When WHO₂Cl(ads) → WO₂Cl(ads) + H(ads) on the W(110) surface is calculated with rev-vdW-DF2, the TS W···H distance (bond cleavage) is 1.91 Å, the magnitude of the imaginary frequency at the transition state in the rigid-slab approximation is 148 1/cm, the total net Bader charge of the adsorbed species in the TS geometry is -1.40 e and the change in forward activation energy on including zero-point energy is -0.03 eV.